AsGeSc$_{2}$ (space group #166) by DFT-r2SCAN -> ε$_{2}$^inter(3 eV) 13, ε$_{2}$^inter(5 eV) 7.8
Ca3Cu2Si3 (space group Cmcm) by DFT-r2SCAN -> Fermi-level DOS projected onto Ca 3d orbitals (per eV per Ca atom) 0.34, Fermi-level DOS projected onto Cu 3d orbitals (per eV per Cu atom) 0.12, Fermi-level DOS projected onto Si 3p orbitals (per eV per Si atom) 0.60
TiCuSi2 (space group I4/mmm) by DFT-r2SCAN -> CIE 1976 lightness 79, redness (a*) 1, CIE 1976 b* coordinate 3, colour coordinate C* (CIELAB) 3
Os$_{2}$Yb (space group #194) by DFT-r2SCAN -> formation energy per atom -0.22 eV atom⁻¹